Within ωB97M-V without VV10//ωB97X-D3(BJ), gaseous GeEt (name: ethylgermanium) is found to have a magnitude of the dipole moment of 0.80 D.